CrSi2-type TaGe2, +1.5% equibiaxial strain in (0001) / DFT (PBEsol) / strain normal to the (0001) plane -0.493 %